| Crystal | Method | Band-to-band radiative recombination coefficient B [10⁻¹⁰ cm³/s] | log10 of the direct hole Auger coefficient Cp [cm⁶/s] | Height of the lowest side valley (X or L) [eV] |
|---|---|---|---|---|
| GaSb | VASP (HSE06, coarse mesh) | 1.56 | -28.56 | 0.182 |